- Ni₄Zr₃Ge₄ (Immm), n-type carriers: r2SCAN + SOC (remark: The undoped crystal's own electrons and holes change the coefficient by 10 μV/K or more up to 10²¹ per cm³ at 300 K, up to 10²¹ at 600 K and up to 10²¹ at 900 K, and the second set's often at heavier doping and lower temperature too. Those values, of which some even have their sign reversed, hang on the overlap, and on giving electrons and holes the same relaxation time. HSE06 gives these bands no gap) Seebeck coefficient α for a doping density of 1e+18/cm³ at 600 K 16 μV/K, Seebeck coefficient α for a doping density of 1e+19/cm³ at 600 K 16 μV/K, Seebeck coefficient α for a doping density of 1e+20/cm³ at 600 K 15 μV/K, Seebeck coefficient α for a doping density of 1e+21/cm³ at 600 K 1 μV/K
- La2AuAs2O (C2/m): HSE06 + SOC Seebeck coefficient along the most conductive principal axis at 300 K without doping -339 μV/K, Seebeck coefficient along the most conductive principal axis at 600 K without doping -177 μV/K, Seebeck coefficient along the most conductive principal axis at 900 K without doping -111 μV/K, Seebeck coefficient α without doping (second most conductive axis, T = 300 K) 314 μV/K, Seebeck coefficient α without doping (second most conductive axis, T = 600 K) 182 μV/K, Seebeck coefficient α without doping (second most conductive axis, T = 900 K) 147 μV/K